Computed values

Formula & System & Theory & Remark & Result \\
\hline
GaP (F-43m) at 6.25% Te occupancy of the P site (1.5×10²¹ Te atoms per cm³) & periodic array of neutral dopants, at the undoped r2SCAN lattice, no spin-orbit coupling & HSE06 on r2SCAN geometries & this method missed its lab check; the sampled k-points may miss some valleys & optical effective mass m*_opt of the dopant-free host with as many extra electrons and a uniform neutralizing background 0.405 m_e; unscreened ωp of the jellium-compensated pristine host at equal electron concentration 2.29 eV \\
AlP (F-43m) at 6.25% S occupancy of the P site (1.5×10²¹ S atoms per cm³) & periodic array of neutral dopants, at the undoped r2SCAN lattice, no spin-orbit coupling & r2SCAN & the same calculation in HSE06 missed its lab check & optical effective mass for the same electron doping modeled by a rigid Fermi-level shift in the undoped host 0.458 m_e; unscreened plasmon energy of the undoped host at matched electron density in the rigid-band approximation (RBA) 2.14 eV \\
phosphorus-doped 2H-MoSe2 (P63/mmc) at a doping level of 3.2×10²⁰ atoms/cm³ (1% Se-site substitution) & bulk layered crystal, periodic array of neutral dopants, at the undoped r2SCAN+rVV10 lattice, no spin-orbit coupling & TASK on r2SCAN+rVV10 geometries & the same calculation in HSE06 missed its lab check & optical effective mass of the undoped host at the same hole concentration in the rigid-band approximation 0.909 m_e; rigid-band unscreened plasma energy of the pristine host at equal hole density 0.700 eV \\
bulk SiGe (F-43m) in which 3.12% of the germanium sites are occupied by cadmium (impurity density 7.3×10²⁰ cm⁻³) & ordered alloy, periodic array of neutral dopants, at the undoped r2SCAN lattice, no spin-orbit coupling & r2SCAN & the same calculation in HSE06 missed its lab check & optical effective mass of the undoped host at the same hole concentration in the rigid-band approximation 0.347 m_e; rigid-band unscreened plasma energy of the pristine host at equal hole density 2.41 eV \\
Si (Fd-3m) with Be on 0.781% of the Si sites (3.9×10²⁰ cm⁻³) & periodic array of neutral dopants, at the undoped r2SCAN lattice, no spin-orbit coupling & HSE06 on r2SCAN geometries & this method missed its lab check & optical effective mass of the undoped host at the same hole concentration in the rigid-band approximation 0.370 m_e; rigid-band unscreened plasma energy of the pristine host at equal hole density 1.70 eV \\